Computed values

Q: What does r2SCAN+rVV10 give for Pm-3m ScPt3(100) on R-3m KLaS2(10-14)?
A: The d$_{min}$ (film–substrate) is 2.42 angstrom and the interface dipole potential is 1.97 eV.

Q: What does r2SCAN+rVV10 give for cubic AlSb(111)B covered by trigonal Sc$_{2}$C(0001)?
A: The d$_{min}$ (film–substrate) is 2.86 angstrom and the interface dipole potential is -0.943 eV.

Q: What does r2SCAN+rVV10 give for Fm-3m Cu(100) on P4mm BaTiO3(100)?
A: The d$_{min}$ (film–substrate) is 2.03 angstrom and the interface dipole potential is 0.324 eV.

Q: What does r2SCAN+rVV10 give for trigonal La$_{2}$O$_{2}$S(0001) covered by cubic YH$_{2}$(111), coincidence cell 3?
A: The d$_{min}$ (film–substrate) is 2.21 angstrom and the interface dipole potential is 0.866 eV.

Task: estimate the r2SCAN+rVV10 result for orthorhombic MgTe$_{2}$O$_{5}$(010) covered by hexagonal Ru(10-10).
Answer: d$_{min}$ (film–substrate) 1.89 angstrom and interface dipole potential -0.375 eV

Q: What does r2SCAN+rVV10 give for P63/mcm Ti5Si3(0001) on Fm-3m HfO2(111)?
A: The d$_{min}$ (film–substrate) is 1.96 angstrom and the interface dipole potential is -0.772 eV.

Task: estimate the r2SCAN+rVV10 result for cubic ZnSe(110) covered by monoclinic NbSe$_{3}$(001).
Answer: d$_{min}$ (film–substrate) 2.52 angstrom and interface dipole potential -0.395 eV

Task: estimate the r2SCAN+rVV10 result for P63/mmc Nd(0001) on F-43m AlAs(110).
Answer: d$_{min}$ (film–substrate) 2.91 angstrom and interface dipole potential -1.20 eV